DFT results

Q: What does r²SCAN+rVV10 give for the sulfur-vacancy–chlorine complex near the interface of amorphous-HfO2-capped monolayer WS2 (distance to interface 1 = 1.5 Å, in 1L-WS2) (remark: one site in one model; includes a wider rearrangement of the stack; its depth differs with its charge; the same calculation in HSE06 missed its lab check)?
A: The ε(+1/-1) − E_VBM (monolayer WS2) is 1.15 eV and the ε(-1/-2) − E_VBM (monolayer WS2) is 1.36 eV.